Calculated properties

CaYIr3Rh [R3m] by PET-OMAD-S (machine-learned potential) → speed of sound (shear waves, polycrystal) 2.387 km s⁻¹, θD from elastic constants 307.1 K
CdPb5Se6 [C2/m] by PET-OMAD-S (machine-learned potential) → speed of sound (shear waves, polycrystal) 1.597 km s⁻¹, θD from elastic constants 176.6 K
MgCuInTe2S [Cm] by PBEsol → speed of sound (shear waves, polycrystal) 1.901 km s⁻¹, θD from elastic constants 210.9 K
Cu2In2TeS3 [C2] by PBEsol → speed of sound (shear waves, polycrystal) 2.145 km s⁻¹, θD from elastic constants 253.1 K
Pd10CoNi [I4/mmm] by PBEsol → speed of sound (shear waves, polycrystal) 2.476 km s⁻¹, θD from elastic constants 343.9 K
Tl3VSeS3 [R3m] by PET-OMat-S (machine-learned potential) → speed of sound (shear waves, polycrystal) 1.027 km s⁻¹, θD from elastic constants 111.8 K
Ba2MgCdGa6 [C222] by PET-OMAD-S (machine-learned potential) → speed of sound (shear waves, polycrystal) 2.070 km s⁻¹, θD from elastic constants 240.7 K
Ca2CrMoO8 [I-4m2] by PET-OMAD-S (machine-learned potential) → speed of sound (shear waves, polycrystal) 2.897 km s⁻¹, θD from elastic constants 399.9 K
HfTi2Ru3Fe3Ge3 [Imm2] by SevenNet-0 (machine-learned potential) → speed of sound (shear waves, polycrystal) 1.534 km s⁻¹, θD from elastic constants 217.4 K
LiAgS [Cmme] by PBEsol → speed of sound (shear waves, polycrystal) 1.682 km s⁻¹, θD from elastic constants 213.5 K
Sc4Pd4Ag3Au [Imm2] by PET-MAD-S 1.6 (machine-learned potential) → speed of sound (shear waves, polycrystal) 2.122 km s⁻¹, θD from elastic constants 272.2 K
LaYGaSn [Amm2] by HSE06 → speed of sound (shear waves, polycrystal) 2.597 km s⁻¹, θD from elastic constants 281.9 K
Au2Ni3AgIn2 [C222] by SevenNet-0 (machine-learned potential) → speed of sound (shear waves, polycrystal) 1.171 km s⁻¹, θD from elastic constants 157.4 K
ordered Sn0.4Si0.1Ge0.5 [R3m] by PET-OMat-S (machine-learned potential) → speed of sound (shear waves, polycrystal) 2.410 km s⁻¹, θD from elastic constants 261.1 K
CoPd3Ni8 [C2/m] by EAM (force field) → speed of sound (shear waves, polycrystal) 2.462 km s⁻¹, θD from elastic constants 358.8 K
In2CrN3 [C2/m] by r2SCAN → speed of sound (shear waves, polycrystal) 3.954 km s⁻¹, θD from elastic constants 578.5 K